tetragonal Au$_{4}$NiCoMg$_{6}$ (space group #139)
functional: r²SCAN
remark: doubtful: the cell and its end members may not have kept one structure
Mg$_{3}$NiAu$_{2}$–Mg$_{3}$CoAu$_{2}$ mixing energy (P4/mmm endmembers as reference): -34.50 meV per atom

CaMgYZn (space group P4mm)
functional: GGA-PBEsol
Debye temperature from elastic constants: 276.6 K

triclinic SbBO$_{3}$ (space group #2), sheet, number of layers: 4
functional: r²SCAN+D3(BJ)
VBM depth below vacuum: 6.00 eV

cubic AlFe$_{2}$Mo (space group #225), (110) face, film 8.2 angstroms in thickness
functional: GGA-PBEsol
remark: not the ground state
magnetic moment per atom: 0.17 μB per atom

tetragonal Al$_{4}$InZn$_{3}$La$_{2}$ (space group #115), $\mathrm{In_{La}}^{0}$, periodic cell with 30 atoms
functional: GGA-PBEsol
electronic DOS in a window of about ±0.4 eV centered on the Fermi energy: 0.323 states/eV per atom

trigonal Ni$_{5}$Pd (space group #164)
functional: r²SCAN
computed band-gap energy: 0.00 eV

tetragonal BiLaTe (space group #129)
functional: DFT-LDA
computed energy of the lowest unoccupied state relative to the highest occupied state: 0.000 eV

CaRuO3 (space group Cmcm)
functional: GGA-PBEsol
optical reflectivity at a wavelength of 589 nm: 17.34 %
refractive index n (λ = 589 nm): 2.426
imaginary part of the refractive index at 589 nm: 0.044
refractive index n (λ = 193 nm): 2.054
imaginary part of the refractive index at 193 nm: 1.281

Sr2Pd4Zn3Al (space group P-4m2), Tl substituting for Al, 1 in 4
functional: PET-MAD-S 1.6 (machine-learned potential)
ΔE$_{sub}$: 0.65 eV

PdF$_{4}$, sheet
functional: r²SCAN
a-axis length: 4.661 Å
b: 5.393 Å
thickness between the outermost atoms: 3.034 Å

monoclinic CdAuCs$_{2}$O (space group #11), (010) face, film 9.7 angstroms in thickness
functional: HSEsol
remark: doubtful: this k-mesh is coarse for a metal
VBM depth below vacuum: 2.60 eV

Bi$_{2}$MgTe$_{4}$, $\mathrm{Pb_{Bi}}$ in a sheet, substitution level 1/8
functional: MACE-MPA-0 (machine-learned potential)
ΔE$_{sub}$: -0.06 eV

wakefieldite (VYO$_{4}$), $\mathrm{Rh_{Y}}$, substitution level 1/6
functional: GGA-PBEsol
remark: doubtful
computed widest DOS gap near the Fermi level E$_{F}$: 0.705 eV
observed: undoped VYO4 (I41/amd): band gap 3.5 eV (host of activated phosphor)

orthorhombic PtIr$_{3}$Nb$_{4}$Ca$_{2}$ (space group #38)
functional: BEEF-vdW
remark: doubtful: the cell and its end members may not have kept one structure
CaNb$_{2}$Ir$_{2}$–CaNb$_{2}$Pt$_{2}$ mixing energy (I4/mmm endmembers as reference): 3.902 meV per atom

trigonal Pt$_{2}$HfSSe$_{5}$ (space group #156)
functional: r²SCAN+D3(BJ)
a-axis length: 3.695 Å
unit-cell parameter c: 16.86 Å

TaSi2 (space group P3212), Fe substituting for Ta, 1 in 9
functional: GGA-PBEsol
electronic DOS in a window of about ±0.4 eV centered on the Fermi energy: 0.321 states/eV per atom